- K₄Na₄SiGe₃As₈ (space group C2), -3.6% (001) biaxial strain: PBEsol+D3 calculated smallest direct gap 0.726 eV
- calcite-type VBO₃, moments aligned ferromagnetically: PBE D(E) averaged from about 0.2 eV below to about 0.2 eV above E_F 0.430 states/eV per atom, spin polarization near E_F 100 %, maximum atom-resolved spin moment 1.866 μ_B
- SrCaCd4As4 (space group C2/m): PET-OMAD-S (machine-learned potential) V/N 24.3 A^3/atom
- InTaSe₄ (space group P6̄m2), external pressure of 0.5 GPa: optB88-vdW D(E) averaged from about 0.2 eV below to about 0.2 eV above E_F 0.815 states/eV per atom